DFT results

LAK on r2SCAN geometries run on amorphous InGaZnO4 of low density (5.24 g/cm³), Ga atom (neighbours O at 1.84, 1.84 and 1.89 Å; nearest metal Zn at 2.83 Å; 1.85 Å from the defect) with the most spin in its sphere at an O vacancy holding one H (charge 0; as H on metal; the missing O was bonded to 2 In, 1 Ga and 1 Zn; nearest metals Zn at 1.7 Å, Ga at 1.9 Å, In at 2.3 Å, In at 2.6 Å and In at 3.9 Å) (remark: not checked against measurements; a learned potential made the glass; the isotropic part lacks core polarization; this form is never the stable one in HSE06) finished: Ga-69 isotropic HFCC = 1652 MHz, smallest-magnitude principal value of the ⁶⁹Ga hyperfine tensor = 1588 MHz, ⁶⁹Ga HFC tensor principal value of intermediate magnitude = 1589 MHz, ⁶⁹Ga hyperfine principal value (largest in magnitude) = 1779 MHz
LAK on r2SCAN geometries run on amorphous Ga-Zn oxide (Ga:Zn = 5:1), Ga atom (neighbours O at 1.82, 1.86 and 1.88 Å; nearest metal Ga at 2.67 Å; 2.57 Å from the defect) with the most spin in its sphere at an O vacancy holding one H (charge 0; as H on metal; the missing O was bonded to 2 Ga and 1 Zn; nearest metals Ga at 1.8 Å, Zn at 2.0 Å, Ga at 2.2 Å, Ga at 2.6 Å and Ga at 2.8 Å) (remark: not checked against measurements; a learned potential made the glass; it may ionize in a larger cell; the isotropic part lacks core polarization; this form is never the stable one in HSE06) finished: Ga-69 isotropic HFCC = 1791 MHz, smallest-magnitude principal value of the ⁶⁹Ga hyperfine tensor = 1725 MHz, ⁶⁹Ga HFC tensor principal value of intermediate magnitude = 1727 MHz, ⁶⁹Ga hyperfine principal value (largest in magnitude) = 1920 MHz